Calculated properties

HSE06 ΔSCF on r2SCAN geometries gives a Ga atom (with a share of the trapped electrons; neighbours O at 1.90, 1.91 and 1.97 Å; nearest metal In at 2.93 Å; 3.04 Å from the defect) at interstitial H (charge -1; as a hydroxyl; nearest metals Ga at 2.4 Å, In at 2.7 Å, Ga at 3.0 Å, Ga at 3.3 Å and Ga at 3.4 Å) in amorphous indium gallium zinc oxide with an atomic ratio of In:Ga:Zn = 1:4:1 (remark: not checked against measurements; a learned potential made the glass; metals trap two of the electrons, and in HSE06 such forms are almost never as stable as charge +1; includes a lasting rearrangement of the glass; without the cell's charged background, about 0.2 eV higher per unit of positive charge) a core-level Ga 2p binding-energy shift (relative to its element's mean in the defect-free film) of -0.30 eV.
PW6B95-D3(BJ)//ωB97X-D3(BJ) predicts that the reactant complex of the gas-phase abstraction WH2Cp2 + F → WHCp2 + HF (doublet state) (remark: not checked against measurements; strong spin-orbit coupling is left out) has an enthalpy at 298 K relative to the separated reactants of -245.6 kJ/mol.
PBEsol on r2SCAN geometries predicts that an extra Co atom in amorphous SiOₓ with x = 1.75 (mean over cells' lowest sites) (remark: not checked against measurements; the glass is a bond-switching model) has a transition level above valence band (+2/+1) of 0.16 eV and a transition level above valence band (+1/0) of 1.11 eV.
ωB97M-V/SMD//B3LYP-D4 predicts that the second transition state in the aqueous cleavage of the Si-H bond of SiF3-H by OH⁻ with N(CH3)4⁺ (3 further explicit waters, etchant at 1 mol/L, its parts already together, associative path; at this point: Si-O forms) has a Si-H Wiberg bond order (bond to the leaving group) of 0.79, an intrinsic atomic orbital charge on the central Si of 1.75 e, an intrinsic atomic orbital charge on the leaving H of -0.29 e and a Si-O Wiberg bond order (forming bond) of 0.06.